Calculations on a pair made of a tin dopant on a gallium site and an oxygen dopant on a nitrogen site in GaN (charge 0, Cs symmetry, local vibrational mode: the only one, in a phonon gap) with r2SCAN (remark: its lab check passed, but had no case like this) yield a harmonic ¹⁶O → ¹⁸O isotope shift for the defect O atom of -4.0 cm^-1.
With r2SCAN, we obtain for interstitial hydrogen in ZnSe (charge -1, C2v symmetry, local vibrational mode: the highest of 3, an asymmetric Zn-H-Zn stretch) (remark: the structure may be metastable in r2SCAN) a harmonic frequency shift on replacing the defect's hydrogen with deuterium of -388.9 cm^-1 and a harmonic H/D frequency ratio with the defect's H replaced by D of 1.410.
Calculations on a pair made of a nitrogen dopant on an oxygen site and a carbon dopant on an oxygen site in α-Al₂O₃ (charge +2, C1 symmetry, local vibrational mode: the highest of 2, shared by the defect's C and N) with r2SCAN (remark: its lab check passed, but had no case like this) yield a ν_harm(¹⁵N) − ν_harm(¹⁴N) for isotopic substitution of the defect N of -15.0 cm^-1 and a harmonic vibrational frequency shift on substituting ¹³C for the defect's ¹²C of -23.7 cm^-1.
Calculations on O on P's site next to O on P's site in zinc-blende InP [F-43m] (charge 0, C2v symmetry, local vibrational mode: the 3rd highest of 5, shared by the defect's O and O) with r2SCAN (remark: less sure, as it changed much with one k-point) yield a change in harmonic vibrational wavenumber when oxygen-18 replaces both oxygen-16 atoms of the defect of -16.8 cm^-1.